Computed values

compound & symmetry & system & theory & result \\
\hline
Ca4Ag2InGa & R-3m & (11-20) surface, 10.4 Å film & r2SCAN+SOC & work function Φ 3.2 eV \\
(010)-oriented monoclinic Cu$_2$HfS$_3$ surface & P2$_1$/m & 3.6 Å film & HISS & theoretical band gap E$_g$ 2.6 eV \\